Within r²SCAN+rVV10, (H3S)(BF4) (P-1) is found to have a nearest-neighbour H–S distance of 1.36 angstrom and a nearest-neighbour B–F distance of 1.39 angstrom.
V2HgRbBr8 (C2/m) was studied in r²SCAN+U+rVV10, where its nearest-neighbour V–Br distance equals 2.36 angstrom, its nearest-neighbour Hg–Br distance equals 3.15 angstrom and its nearest-neighbour Rb–Br distance equals 3.42 angstrom.
CrIn2MnO6 (P1) was studied in r²SCAN+U, where its nearest-neighbour Mn–O distance equals 1.93 angstrom, its nearest-neighbour Cr–O distance equals 1.95 angstrom and its nearest-neighbour In–O distance equals 2.08 angstrom.
perovskite RhSmO3 was studied in DFT-r2SCAN, where its nearest-neighbour Rh–O distance equals 2.04 angstrom and its nearest-neighbour Sm–O distance equals 2.28 angstrom.
Y3LiSi2O8F2 (C2/c) was studied in DFT-r2SCAN, where its nearest-neighbour Si–O distance equals 1.62 angstrom, its nearest-neighbour Li–O distance equals 2.12 angstrom and its nearest-neighbour Y–F distance equals 2.21 angstrom.
Am2Ca3Sb3O14 (C2/m) was studied in DFT-r2SCAN, where its nearest-neighbour Sb–O distance equals 1.95 angstrom, its nearest-neighbour Am–O distance equals 2.23 angstrom and its nearest-neighbour Ca–O distance equals 2.25 angstrom.
InCe3K4Se8 (R-3m) was studied in r²SCAN+rVV10, where its nearest-neighbour In–Se distance equals 2.87 angstrom, its nearest-neighbour Ce–Se distance equals 2.96 angstrom and its nearest-neighbour K–Se distance equals 3.28 angstrom.
MoVO2 (Pc) was studied in r²SCAN+U, where its nearest-neighbour V–O distance equals 2.00 angstrom and its nearest-neighbour Mo–O distance equals 2.12 angstrom.